First-principles data

DFT-r2SCAN gives He migration by the interstitial mechanism in IrSi [Pnma] (on the way He takes a site of Si and pushes that atom out, at the highest saddle for diffusion in three dimensions, He next to 2 Si and 4 Ir, host Si displaced off the lattice sites) a closest He-Si contact of 2.07 Å, a closest He-Ir contact of 2.10 Å, a He offset from the closest perfect-lattice Si position (a vacancy) of 1.32 Å and a He hop length of 2.51 Å.